First-principles data

Q: What does r2SCAN meta-GGA give for ordered In0.75Al0.25Sb (Amm2, no. 38)?
A: The mass density is 5.290 g/cm3, the average nearest-neighbor distance is 2.757 Å, the unit-cell parameter a is 4.570 Å, the cell length b is 9.137 Å, the c is 12.91 Å and the mean In-site bond distance (CN = 4) is 2.824 Å.

Task: estimate the r2SCAN meta-GGA result for Cd5TaSc4 (P4/mmm, no. 123).
Answer: mass density 7.282 g/cm3, average nearest-neighbor distance 3.003 Å, unit-cell parameter a 3.497 Å, c 17.21 Å and mean Ta-site bond distance (CN = 8) 2.953 Å

Q: What does r²SCAN+D3(BJ) give for SnNbMo2S8 (P-6m2)?
A: The mass density is 4.726 g/cm3, the average nearest-neighbor distance is 2.464 Å, the unit-cell parameter a is 3.314 Å, the c is 24.38 Å and the mean Sn-site bond distance (CN = 6) is 2.517 Å.

Task: estimate the r2SCAN meta-GGA result for SiBi3O7 (C2221, no. 20).
Answer: mass density 8.774 g/cm3, average nearest-neighbor distance 2.022 Å, unit-cell parameter a 7.621 Å, cell length b 10.38 Å, c 7.337 Å and mean Si-site bond distance (CN = 6) 1.846 Å

Task: estimate the r2SCAN meta-GGA result for Hf4CO (Imma, no. 74).
Answer: mass density 13.08 g/cm3, average nearest-neighbor distance 2.216 Å, unit-cell parameter a 6.762 Å, cell length b 6.767 Å, c 8.232 Å and d_min(Hf–any atom) 2.213 Å

Q: What does r2SCAN meta-GGA give for Pd3ZrGe4 (Pm, no. 6)?
A: The mass density is 8.310 g/cm3, the average nearest-neighbor distance is 2.550 Å, the unit-cell parameter a is 5.965 Å, the cell length b is 3.782 Å, the c is 6.210 Å and the angle β between the conventional lattice vectors a and c is 90.79 °.

Task: estimate the DFT (PBEsol) result for ordered NiIr2Ga0.5Al0.5 (P4/mmm, no. 123).
Answer: mass density 15.71 g/cm3, average nearest-neighbor distance 2.562 Å, unit-cell parameter a 4.186 Å, c 5.930 Å and mean Ni-site bond distance (CN = 8) 2.565 Å

Task: estimate the DFT (PBEsol) result for Cu4Ag3Rh (P2/m, no. 10).
Answer: mass density 10.29 g/cm3, average nearest-neighbor distance 2.615 Å, unit-cell parameter a 4.677 Å, cell length b 2.686 Å, c 8.868 Å and angle β between the conventional lattice vectors a and c 99.69 °

Q: What does HSE06 hybrid DFT give for AuAlS2 (P42/m)?
A: The mass density is 4.063 g/cm3, the average nearest-neighbor distance is 2.288 Å, the unit-cell parameter a is 6.263 Å and the c is 6.003 Å.

Task: estimate the r2SCAN meta-GGA result for VAlNa2O4 (P2/m, no. 10) (remark: not the ground state).
Answer: mass density 3.945 g/cm3, average nearest-neighbor distance 2.053 Å, unit-cell parameter a 5.146 Å, cell length b 2.905 Å, c 5.553 Å and angle β between the conventional lattice vectors a and c 107.7 °

Q: What does DFT (PBEsol) give for NbBi2CsSe6 (C2/m, no. 12)?
A: The mass density is 5.721 g/cm3, the average nearest-neighbor distance is 2.700 Å, the unit-cell parameter a is 21.17 Å, the cell length b is 7.375 Å, the c is 9.075 Å and the angle β between the conventional lattice vectors a and c is 113.7 °.

Task: estimate the DFT (PBEsol) result for Gd2BaTe3 (C2/m, no. 12).
Answer: mass density 7.099 g/cm3, average nearest-neighbor distance 3.147 Å, unit-cell parameter a 7.763 Å, cell length b 4.473 Å, c 11.25 Å and angle β between the conventional lattice vectors a and c 90.07 °